Simulation summary

* zinc-blende GaAs (space group F-43m), Sc on Ga's site, neutral, 1e20 defects/cm³: r2SCAN + T-matrix and Boltzmann transport (remark: this method missed its lab check) reduction in lattice thermal conductivity at room temperature 39 %, additional thermal resistivity at room temperature 15 m K/kW